First-principles data

| Compound | Space group | Case | Theory | Net moment [μB per atom] |
|---|---|---|---|---|
| Mg<sub>2</sub>LaPrPt<sub>2</sub>In<sub>6</sub> | Pmm2, No. 25 | - | MVS | 0.21 |
| Ti<sub>3</sub>In | - | (10-10) slab, about 10 Å thick, with Al for the outermost In | DFT (PBEsol) | 0.06 |